First-principles data

Sc3Pt3CuGe2 (10-10) [P-62m], 5.7 Å thick
functional: HSE06
calculated bandgap energy: 0.00 eV

BaCa3Zr2Ti2O12 [R3m]
functional: HSE06
calculated bandgap energy: 4.14 eV

In3S4 [Fd-3m]
functional: PBEsol
calculated bandgap energy: 0.00 eV

ScV2 [I4/mmm]
functional: HSE06
calculated bandgap energy: 0.00 eV

NbMo4 (010) [Fmmm], 4.5 Å thick
functional: HSE06
calculated bandgap energy: 0.00 eV

SrPS4 [P-1]
functional: HSE12
calculated bandgap energy: 3.71 eV

alpha-Gd2S3 (001), 7.5 Å thick
functional: HSE12
calculated bandgap energy: 2.71 eV
expt.: bulk Gd2S3 (phase not stated): band gap = 2.55 eV

CoNi2, (0001) slab, around 12 Å thick, {111} surface in the parent cubic setting, substitutional Pt on the outermost Ni sites
functional: LDA
calculated bandgap energy: 0.00 eV